DFT results

Compound, System, Theory, Remark, Result
polar orthorhombic (Pca21) HfO2 with N on 3.12% of the anion sites and F on 3.12% of the anion sites, "stress-free Hf32O60N2F2 cell, monodomain, 1 = long axis, 3 = polarization direction with fluorite as the nonpolar reference", DFT-r2SCAN, not checked against measurements, elastic stiffness constant C44 93 GPa; elastic stiffness constant C55 91 GPa; elastic stiffness constant C66 131 GPa
"wurtzite GaN with substitutional Be on 12.5% of cations, charge-compensated by N vacancies on 4.17% of the N sublattice", "fully relaxed, single Ga42Be6N46 SQS", DFT-r2SCAN, not checked against measurements, static relative permittivity εr normal to c at constant strain 9.33; static dielectric tensor component ε33 at fixed strain 10.27
InGaZnO4 quenched into the amorphous state at 3 K ps⁻¹, "O atom (bonded to 2 In and 2 Zn at 2.00 to 2.25 Å), defect-free, melt-quenched sample 4", HSE06 on r2SCAN geometries, such values missed their lab check; a learned potential made the glass, nuclear quadrupole coupling constant C_Q of ¹⁷O 1.97 MHz
surface reaction HN(CH3)2_ads → CH3NHCH2_ads + H_ads on single-crystal Ni(111), -, harmonic transition-state theory on RPBE//rev-vdW-DF2, -, "log10 of the forward rate constant in s⁻¹ at 200 °C 2.9; log10 of the forward rate constant in s⁻¹ at 300 °C 4.6; log10 of the forward rate constant in s⁻¹ at 400 °C 5.8; base-10 logarithm of the per-site reverse rate constant in s⁻¹ at 300 °C and unit coverages 6.5; log10 γ at 300 °C, γ = reaction probability per gas-surface collision -10.6"
"thermal ALD of molybdenum films on Mo(321) from Mo(C6H6)2, with N2H4 as the second reactant", "doses: 10 Pa for 2 s then 100 Pa for 10 s, with 5 s purges", a mean-field microkinetic model on RPBE//rev-vdW-DF2 (worse than guessing on published processes), "this model missed its lab check; every site acts as a step edge in the model; the precursor already loosens a ligand as it lands; the model has no sink for the precursor's carbon, so any that stays limits growth; saturation is unsure, as dense layers rebuild the surface; no growth of Mo, with solid Mo2C favoured; that may be false, as this functional puts deposition too far uphill", net Mo growth per cycle at 100 °C 0.00 atoms/nm²; net Mo growth per cycle at 400 °C 0.00 atoms/nm²
TaF3(NH2)(g) dissociating to TaF3(g) and NH2(g), -, CCSD(T)//ωB97X-D3(BJ), not checked against measurements, 0 K bond dissociation energy 3.60 eV
elementary step Rh(CH2CHCH2)3* + O* → Rh(CH2CHCH2)2* + CH2CHCH2O* on Rh(111), -, harmonic transition-state theory on r2SCAN+rVV10//rev-vdW-DF2, "the same calculation in rev-vdW-DF2 missed its lab check on barriers; a lower path, on which other bonds change too, may exist; only an estimate, as no saddle converged; the slab's lower magnetic state isn't used", "log₁₀(k1/s⁻¹), forward step, per site with θ = 1 for each adsorbed reactant, T = 200 °C 10.3; log₁₀(k1/s⁻¹), forward step, per site with θ = 1 for each adsorbed reactant, T = 300 °C 10.7; log₁₀(k1/s⁻¹), forward step, per site with θ = 1 for each adsorbed reactant, T = 400 °C 10.9; base-10 logarithm of the per-site reverse rate constant in s⁻¹ at 300 °C and unit coverages -7.0"
polar o-Hf0.25Zr0.75O2 with 12.5% of the cations replaced by Gd and 3.12% of the O sites left vacant as compensation, "fully relaxed, one Zr21Hf7Gd4O62 special quasirandom structure (SQS), single-domain, x_1 along the long axis and x_3 along P, with P referenced to fluorite", DFT-HSE06, not checked against measurements; the polar phase is strongly distorted; a more distorted form of the stress-free polar phase is lower; linear only in small strains, piezoelectric constant e31 -1.15 C/m2; piezoelectric constant e32 -0.88 C/m2; piezoelectric constant e15 0.06 C/m2; piezoelectric constant e24 0.92 C/m2